Computed values

r2SCAN gives a (1 1 0)-oriented surface of cubic zinc beryllium selenide (Zn₃BeSe₄) [P4̄3m] (ZnBeSe₂ termination above Se, from the bulk band edges) an ionization energy of 6.06 eV.
r2SCAN+rVV10 with HSE06 band edges predicts that a Pr atom occupying an In lattice site in rhombohedral scandium indium selenide (ScInSe₂) [R3m] (in the growth that favours it most) (remark: further charges may be stable) has a formation energy with Fermi level in mid gap of 1.28 eV.
r2SCAN predicts that the Mg-Na pair (Mg(Si)–Naᵢ) in quartz (SiO₂) [P3₂21] (remark: the host may rearrange around Mg_Si–Na_i(+2); the host may rearrange around Mg_Si(+1); a lower state of Mg_Si(+1) may be missing) has a binding energy (positive if they attract) (Mg_Si(+1) + Na_i(+1) → Mg_Si–Na_i(+2)) of 0.45 eV.
r2SCAN predicts that a KNO₃-III(112̄0) slab (O termination above KNO, from the bulk band edges) has an ionization energy of 6.54 eV.
r2SCAN+rVV10 gives the (110) surface of In2ZrF6 [C2/m] (ending in In over F, from the bulk band edges) an ionization energy of 5.57 eV.
r2SCAN gives a monoclinic intermetallic Ni₃Sn₄(0 0 1) slab [C2/m] (Ni termination above Sn) a work function of 4.37 eV.
RPA+ on r2SCAN's orbitals predicts that vacancy-mediated Al diffusion on the La sublattice in hexagonal La₂O₃ (q=-3) (remark: The lowest form's or the saddle's largest moves, in the smaller cell and then in HSE06, add up to over 0.8 Å, so HSE06's value is less sure; this method missed its lab check) has a migration barrier (within the (0 0 1) plane) of 1.61 eV.
r2SCAN predicts that a (1 0 0)-oriented surface of orthorhombic sodium magnesium iron hydride (Na₂Mg₂FeH₈) [Pbam] (2 H termination above H) has a filled surface states above valence top of 0.50 eV and a tensile surface stress averaged over directions of 0.1 N/m.